Simulation summary

Q: What does PBEsol on HSE06 geometries give for Ir on Zr's site in monoclinic ZrO2 (P21/c) (charge +1, spin 1, about C1 symmetry, nucleus: O with 1 Ir at 1.85 Å and 2 Zr at 2.18 to 2.27 Å, 1.85 Å from the atom with the most spin) (remark: the ground state is unsure)?
A: The isotropic hyperfine interaction with the oxygen-17 nucleus is -6.09 MHz, the ¹⁷O anisotropic hfi parameter (A∥ − a)/2 is 12.1 MHz, the ¹⁷O nuclear quadrupole coupling e²Qq/h is -3.83 MHz and the Voronoi atomic spin population ρ is 0.310 electrons.

Q: What does HSE06 give for a niobium dopant on a hafnium site adjacent to a native oxygen interstitial (Nb$_\text{Hf}$–O$_\text{i}$) in monoclinic hafnium(IV) oxide (charge 0, spin 1/2, about C1 symmetry, nucleus: O with 2 O at 2.03 to 2.28 Å and 3 Hf at 2.11 to 2.35 Å, part of the defect and with the most spin) (remark: this charge is never the stable one)?
A: The isotropic hyperfine interaction with the oxygen-17 nucleus is -57.8 MHz, the ¹⁷O anisotropic hfi parameter (A∥ − a)/2 is -96.3 MHz, the ¹⁷O nuclear quadrupole coupling e²Qq/h is -8.60 MHz, the EFG asymmetry (V$_{xx}$ − V$_{yy}$)/V$_{zz}$ is 0.24, the Voronoi atomic spin population ρ is 0.592 electrons and the s-orbital spin population in the atom's PAW sphere is 0.011 electrons.

Task: estimate the r2SCAN on HSE06 geometries result for a nitrogen dopant on an oxygen site adjacent to a nitrogen dopant on an oxygen site (N$_\text{O}$–N$_\text{O}$) in hafnium zirconate (Pc, monoclinic) (polar orthorhombic phase, Hf and Zr in alternate (001) planes, charge -1, spin 1/2, on the O site with 2 Hf and 1 Zr at a mean 2.11 Å and the O site with 2 Hf and 2 Zr at a mean 2.19 Å, about C1 symmetry, nucleus: O with 2 Zr at 2.02 to 2.22 Å and 1 Hf at 2.11 Å, 2.86 Å from the atom with the most spin) (remark: this charge is never the stable one; in a test radical the isotropic part was over 25% off the all-electron value).
Answer: isotropic hyperfine interaction with the oxygen-17 nucleus -10.1 MHz and ¹⁷O anisotropic hfi parameter (A∥ − a)/2 -3.94 MHz

Task: estimate the PBEsol on HSE06 geometries result for Cr on Ge's site in rutile GeO2 (P42/mnm) (charge 0, spin 1, about D2h symmetry, nucleus: O with 2 Ge at 1.89 Å and 1 Cr at 1.90 Å, 1.9 Å from the atom with the most spin, mean of 2 alike).
Answer: isotropic hyperfine interaction with the oxygen-17 nucleus 4.21 MHz, ¹⁷O anisotropic hfi parameter (A∥ − a)/2 1.94 MHz, ¹⁷O nuclear quadrupole coupling e²Qq/h 5.51 MHz and Voronoi atomic spin population ρ -0.021 electrons

Q: What does HSE06 give for a silicon dopant on an aluminum site adjacent to a zinc dopant on an aluminum site (Si$_\text{Al}$–Zn$_\text{Al}$) in α-aluminum(III) oxide (R$\bar{3}$c, rhombohedral) (charge -1, spin 1/2, about C1 symmetry, nucleus: O with 3 Al at 1.79 to 1.91 Å, 2.36 Å from the atom with the most spin) (remark: this charge is never the stable one)?
A: The isotropic hyperfine interaction with the oxygen-17 nucleus is -111 MHz, the ¹⁷O anisotropic hfi parameter (A∥ − a)/2 is -13.5 MHz, the ¹⁷O nuclear quadrupole coupling e²Qq/h is 2.60 MHz, the EFG asymmetry (V$_{xx}$ − V$_{yy}$)/V$_{zz}$ is 0.74, the Voronoi atomic spin population ρ is 0.099 electrons and the s-orbital spin population in the atom's PAW sphere is 0.012 electrons.

Task: estimate the r2SCAN on HSE06 geometries result for a phosphorus dopant on a silicon site adjacent to a phosphorus dopant on a silicon site (P$_\text{Si}$–P$_\text{Si}$) in hafnon (hafnium(IV) silicate) (charge +1, spin 1/2, about C1 symmetry, nucleus: O with 1 P at 1.68 Å and 2 Hf at 2.13 to 2.15 Å, 1.68 Å from the atom with the most spin) (remark: this charge is never the stable one; in a test radical the isotropic part was over 25% off the all-electron value).
Answer: isotropic hyperfine interaction with the oxygen-17 nucleus -155 MHz and ¹⁷O anisotropic hfi parameter (A∥ − a)/2 -26.9 MHz

Task: estimate the PBEsol on HSE06 geometries result for a titanium dopant on a magnesium site adjacent to the magnesium vacancy (Ti$_\text{Mg}$–V$_\text{Mg}$) in magnesium monoxide (charge -1, spin 1/2, about Cs symmetry, nucleus: O with 1 Ti at 2.10 Å and 5 Mg at 2.11 to 2.12 Å, 2.1 Å from the atom with the most spin, mean of 2 alike).
Answer: isotropic hyperfine interaction with the oxygen-17 nucleus 1.76 MHz, ¹⁷O anisotropic hfi parameter (A∥ − a)/2 -4.20 MHz, ¹⁷O nuclear quadrupole coupling e²Qq/h 0.85 MHz and Voronoi atomic spin population ρ 0.032 electrons

Q: What does DD-PBE0 on HSE06 geometries give for a calcium dopant on an yttrium site adjacent to a nitrogen dopant on an oxygen site (Ca$_\text{Y}$–N$_\text{O}$) in cubic yttrium sesquioxide (charge -1, spin 1/2, on the Y site with 6 O at a mean 2.28 Å, about C1 symmetry, nucleus: O with 3 Y at 2.23 to 2.29 Å and 1 Ca at 2.31 Å, 3.03 Å from the atom with the most spin)?
A: The isotropic hyperfine interaction with the oxygen-17 nucleus is -4.22 MHz, the ¹⁷O anisotropic hfi parameter (A∥ − a)/2 is -2.73 MHz, the ¹⁷O nuclear quadrupole coupling e²Qq/h is -0.41 MHz and the Voronoi atomic spin population ρ is 0.015 electrons.

Task: estimate the PBEsol on HSE06 geometries result for Os on Ti's site in tetragonal SrTiO3 (I4/mcm) (charge +3, spin 1/2, about C1 symmetry, nucleus: O with 1 Os at 1.89 Å, 1 Ti at 2.12 Å and 2 Sr at 2.76 to 2.82 Å, 1.89 Å from the atom with the most spin, mean of 2 alike) (remark: some of the distortion may be the host's own).
Answer: isotropic hyperfine interaction with the oxygen-17 nucleus -1.25 MHz, ¹⁷O anisotropic hfi parameter (A∥ − a)/2 -13.7 MHz, ¹⁷O nuclear quadrupole coupling e²Qq/h -2.96 MHz and Voronoi atomic spin population ρ 0.096 electrons

Q: What does r2SCAN on HSE06 geometries give for a carbon dopant on an oxygen site (C$_\text{O}$) in beta-gallium sesquioxide (charge -1, spin 1/2, on the O site with 3 Ga at a mean 1.87 Å, about Cs symmetry, nucleus: O with 3 Ga at 1.87 to 1.94 Å, 3.06 Å from the atom with the most spin, mean of 2 alike) (remark: in a test radical the isotropic part was over 25% off the all-electron value)?
A: The isotropic hyperfine interaction with the oxygen-17 nucleus is -7.41 MHz and the ¹⁷O anisotropic hfi parameter (A∥ − a)/2 is -2.41 MHz.

Q: What does HSE06 give for a vanadium dopant on a zinc site in zinc monoxide (charge +1, spin 1, about C3v symmetry, nucleus: O with 4 Zn at 1.96 to 1.98 Å, 3.8 Å from the atom with the most spin, mean of 6 alike)?
A: The isotropic hyperfine interaction with the oxygen-17 nucleus is -0.20 MHz, the ¹⁷O anisotropic hfi parameter (A∥ − a)/2 is -0.18 MHz, the ¹⁷O nuclear quadrupole coupling e²Qq/h is -0.13 MHz, the EFG asymmetry (V$_{xx}$ − V$_{yy}$)/V$_{zz}$ is 0.70 and the Voronoi atomic spin population ρ is 0.000 electrons.

Q: What does PBEsol on HSE06 geometries give for a gallium dopant on a silicon site adjacent to copper at an interstitial site (Ga$_\text{Si}$–Cu$_\text{i}$) in alpha-quartz silicon(IV) oxide (P3$_2$21, trigonal) (charge +1, spin 1/2, about C1 symmetry, nucleus: O with 2 Si at 1.63 to 1.64 Å, 2.67 Å from the atom with the most spin)?
A: The isotropic hyperfine interaction with the oxygen-17 nucleus is -12.1 MHz, the ¹⁷O anisotropic hfi parameter (A∥ − a)/2 is -3.69 MHz, the ¹⁷O nuclear quadrupole coupling e²Qq/h is -4.68 MHz and the Voronoi atomic spin population ρ is 0.021 electrons.